Calculated properties

SevenNet-0+D3(BJ) (machine-learned potential) gives defect chalcopyrite CdAl₂Se₄ (-0.8% equibiaxial strain in (001)) an energy relative to the unstrained cell of 0.452 meV/atom and a mean in-plane stress, positive in tension of -0.357 GPa. PET-OMAD-S (machine-learned potential) predicts that LiTiRhGe [F-43m, cubic] (remark: without LO-TO splitting) has a highest zone-center phonon of 428 cm-1. DFT-PBEsol gives Pd2CuSn [P4/mmm] a formation energy of -0.36 eV/atom. hybrid DFT (HSE06) predicts that PtAl4Pb [P4/mmm] has a calculated band gap of 0.00 eV. hybrid DFT (HSE06) predicts that Ga₄AlInN₆ [R3, rhombohedral] (under biaxial strain of +2% in the (11-20) plane, other dimensions fixed) has a calculated band gap of 2.70 eV. TPSSh predicts that Be₆CdHgS₈ [F-43m, cubic] has a calculated smallest direct gap of 3.354 eV and a median energy of the optical transitions of 7.767 eV. DFT (r2SCAN) gives TiPd2NiGe2 [P-4m2] (on the lattice of ZrPd2NiGe2) a calculated band gap of 0.00 eV. r2SCAN+rVV10 gives ordered CoGa₀.₈Al₀.₂ [P4/mmm, tetragonal] ([110] axis strained uniaxially by -0.75%) (remark: doubtful: the average over energy may be far from the value at the Fermi level itself, and can even change the other way) a density of states within about 0.2 eV of the Fermi level of 0.538 states/eV per atom.